Calculated properties

Formula, Case, Method, Remark, Result
OCH3-covered SiO2(101) in the α-cristobalite phase with an areal density of 4.9 OCH3/nm², "reaction Ru(tmm)(CO)3 → Ru(tmm)(CO)2* + CO (Ru(tmm)(CO)3 = tricarbonyl(trimethylenemethane)ruthenium), lateral cell area 1.63 nm², under 10 Pa of gas", transition-state theory on r2SCAN+rVV10, this method missed its lab check on sticking probabilities, "log10 of the net rate per site in s⁻¹ at 150 °C, ignoring competing reactions -16.1; log10 of the net rate per site in s⁻¹ at 250 °C, ignoring competing reactions -13.0; log10 of the net rate per site in s⁻¹ at 350 °C, ignoring competing reactions -10.9; log10 of the net rate per site in s⁻¹ at 450 °C, ignoring competing reactions -9.4"
a-HfO2 with an OH site density of 6.7 sites/nm², "tetraisopropoxohafnium adsorbed on a full inhibitor layer of bis(dimethylamino)dimethylsilane (bound by SiMe2(NMe2)2 + H* → SiC4H12N* + C2H7N; 1.7 per nm²), less one molecule per cell,, lateral cell area 1.19 nm², under 10 Pa of gas", transition-state theory on ωB97M-V//r2SCAN+rVV10, not checked against measurements; crowded by its periodic images; one patch of a glass that a learned potential made; with estimated vibrations, "log10 θ_eq of the intact molecule at 250 °C, neglecting reactions -1.7"
Cu2O(100) with 5.6×10¹⁴ cm⁻² bridging OH (copper native oxide model), "reaction Si(nPr)(OMe)3 → Si(nPr)(OMe)2* + OMe* (with one of the surface's OH pulled off it and onto the Si in the product's settled form, so that the unit has no bond to the surface; Si(nPr)(OMe)3 = trimethoxy(propyl)silane), lateral cell area 1.43 nm², under 10 Pa of gas", transition-state theory on HSE06-D3(BJ)//r2SCAN+rVV10, r2SCAN+rVV10 missed its lab check on sticking probabilities; a lower path may exist; with estimated vibrations, decadic logarithm of the rate coefficient in s⁻¹ for reaction out of the adsorbed state at 250 °C -1.6
bare Pt(111) surface, "reaction [C5H4N]* + Ru(tmm)(CO)3 → [C5H4N]Ru(tmm)(CO)2* + CO (Ru(tmm)(CO)3 = tricarbonyl(trimethylenemethane)ruthenium) at a full inhibitor layer of pyridine (bound by pyridine → C5H4N* + ½ H2; 4.2 per nm²), 1.67 nm² supercell", optB88-vdW//r2SCAN+rVV10, not checked against measurements; a structure isn't fully relaxed; other bonds change too; the top may be a constrained point on the way into the layer, transition-state energy referenced to the reactants at infinite separation 2.43 eV